DFT results

We ran r²SCAN on the recoil ejection of IrO from the surface of Ir(111), with a quarter layer of O in fcc hollows (2×2) (kick along the outward normal to the group IrO as a whole with ligands that it shared with its neighbours, which has 9 Ir-Ir and 2 O-Ir bonds to the surface and whose Ir lies 1.22 Å below the highest atom, 1.02 nm² cell at 0 K) and found that its mean Ir-Ir anchoring bond length, pre-kick is 2.72 angstrom, its mean d_O-Ir to the surface prior to the kick is 2.04 angstrom, its d(Ir-O) within the group, prior to the kick is 2.04 angstrom, its Q_Bader(group) before recoil is -0.57 e, its net atomic charge from Bader analysis of the Ir atom about to be kicked is 0.21 e and its average QTAIM charge of the Ir atoms directly bonded to it before the impulse is 0.09 e.